| Formula | Space group | Method | Remark | Enthalpy of mixing ΔH_mix from the Immm end members Hf2Zr3C2N3 and Hf2Zr3Si2N3 [meV per atom] |
|---|---|---|---|---|
| Hf2Zr3SiCN3 | Imm2 | PET-MAD-S 1.6 (machine-learned potential) | doubtful: the cell and its end members may not have kept one structure | 33.95 |